{"formula": "As8Hf4Ni3", "sg": "#115", "xc": "DFT-r2SCAN", "hafnium 5d density of states at the Fermi energy per eV per hafnium atom": 0.26, "nickel 3d density of states at the Fermi energy per eV per nickel atom": 0.33, "arsenic 4s density of states at the Fermi energy per eV per arsenic atom": 0.025, "arsenic 4p density of states at the Fermi energy per eV per arsenic atom": 0.19}
{"formula": "Th2ScAl3", "sg": "P63/mmc", "xc": "DFT-r2SCAN", "thorium 6d density of states at the Fermi energy per eV per thorium atom": 0.53, "thorium 5f density of states at the Fermi energy per eV per thorium atom": 0.19, "scandium 3d density of states at the Fermi energy per eV per scandium atom": 0.53, "aluminum 3p density of states at the Fermi energy per eV per aluminum atom": 0.13}
{"formula": "NiScZn4", "sg": "#51", "xc": "DFT-r2SCAN", "scandium 3d density of states at the Fermi energy per eV per scandium atom": 0.83, "nickel 3d density of states at the Fermi energy per eV per nickel atom": 0.42, "zinc 3d density of states at the Fermi energy per eV per zinc atom": 0.009}
{"formula": "AlCu2Mn Heusler alloy", "xc": "DFT-r2SCAN", "copper 3d density of states at the Fermi energy per eV per copper atom": 0.081, "manganese 3d density of states at the Fermi energy per eV per manganese atom": 0.41, "aluminum 3p density of states at the Fermi energy per eV per aluminum atom": 0.32}
{"formula": "FeVTe4", "sg": "Pmn21", "xc": "r2SCAN+rVV10", "iron 3d density of states at the Fermi energy per eV per iron atom": 0.42, "vanadium 3d density of states at the Fermi energy per eV per vanadium atom": 0.69, "tellurium 5s density of states at the Fermi energy per eV per tellurium atom": 0.007, "tellurium 5p density of states at the Fermi energy per eV per tellurium atom": 0.27}
{"formula": "Ga2La2Pd3", "sg": "#63", "xc": "DFT-r2SCAN", "lanthanum 5d density of states at the Fermi energy per eV per lanthanum atom": 0.84, "lanthanum 4f density of states at the Fermi energy per eV per lanthanum atom": 0.082, "palladium 4d density of states at the Fermi energy per eV per palladium atom": 0.16, "gallium 4s density of states at the Fermi energy per eV per gallium atom": 0.034, "gallium 4p density of states at the Fermi energy per eV per gallium atom": 0.48}
{"formula": "Au3CaGe", "sg": "#129", "xc": "DFT-r2SCAN", "calcium 3d density of states at the Fermi energy per eV per calcium atom": 0.43, "gold 5d density of states at the Fermi energy per eV per gold atom": 0.081, "germanium 4s density of states at the Fermi energy per eV per germanium atom": 0.089, "germanium 4p density of states at the Fermi energy per eV per germanium atom": 0.32}
{"formula": "La6SbSe3Sn2", "sg": "#12", "xc": "r2SCAN+rVV10", "selenium 4p density of states at the Fermi energy per eV per selenium atom": 0.042}
{"formula": "Ga2Ir4La3", "sg": "#12", "xc": "DFT-r2SCAN", "lanthanum 5d density of states at the Fermi energy per eV per lanthanum atom": 0.53, "lanthanum 4f density of states at the Fermi energy per eV per lanthanum atom": 0.065, "iridium 5d density of states at the Fermi energy per eV per iridium atom": 0.44, "gallium 4s density of states at the Fermi energy per eV per gallium atom": 0.046, "gallium 4p density of states at the Fermi energy per eV per gallium atom": 0.49}
{"formula": "B6Sr", "sg": "#221", "xc": "DFT-r2SCAN", "strontium 4d density of states at the Fermi energy per eV per strontium atom": 0.013, "boron 2p density of states at the Fermi energy per eV per boron atom": 0.008}
{"formula": "As4CuLa2Rh3", "sg": "#115", "xc": "DFT-r2SCAN", "lanthanum 5d density of states at the Fermi energy per eV per lanthanum atom": 0.39, "lanthanum 4f density of states at the Fermi energy per eV per lanthanum atom": 0.089, "rhodium 4d density of states at the Fermi energy per eV per rhodium atom": 0.52, "copper 3d density of states at the Fermi energy per eV per copper atom": 0.12, "arsenic 4s density of states at the Fermi energy per eV per arsenic atom": 0.040, "arsenic 4p density of states at the Fermi energy per eV per arsenic atom": 0.29}
{"formula": "Ba3Si4Zn4", "sg": "#71", "xc": "DFT-r2SCAN", "barium 5d density of states at the Fermi energy per eV per barium atom": 0.39, "zinc 3d density of states at the Fermi energy per eV per zinc atom": 0.007, "silicon 3p density of states at the Fermi energy per eV per silicon atom": 0.22}
{"formula": "CuGaSc", "sg": "#62", "xc": "DFT-r2SCAN", "scandium 3d density of states at the Fermi energy per eV per scandium atom": 0.66, "copper 3d density of states at the Fermi energy per eV per copper atom": 0.11, "gallium 4s density of states at the Fermi energy per eV per gallium atom": 0.014, "gallium 4p density of states at the Fermi energy per eV per gallium atom": 0.38}
{"formula": "In3Mg3NiPd2", "sg": "#189", "xc": "DFT-r2SCAN", "nickel 3d density of states at the Fermi energy per eV per nickel atom": 0.41, "palladium 4d density of states at the Fermi energy per eV per palladium atom": 0.12, "indium 5s density of states at the Fermi energy per eV per indium atom": 0.088, "indium 5p density of states at the Fermi energy per eV per indium atom": 0.45}
{"formula": "GaIrMn", "sg": "#189", "xc": "DFT-r2SCAN", "manganese 3d density of states at the Fermi energy per eV per manganese atom": 0.35, "iridium 5d density of states at the Fermi energy per eV per iridium atom": 0.33, "gallium 4s density of states at the Fermi energy per eV per gallium atom": 0.039, "gallium 4p density of states at the Fermi energy per eV per gallium atom": 0.29}
{"formula": "Ca2Pd3Si4Zn", "sg": "#115", "xc": "DFT-r2SCAN", "calcium 3d density of states at the Fermi energy per eV per calcium atom": 0.32, "palladium 4d density of states at the Fermi energy per eV per palladium atom": 0.21, "zinc 3d density of states at the Fermi energy per eV per zinc atom": 0.018, "silicon 3p density of states at the Fermi energy per eV per silicon atom": 0.45}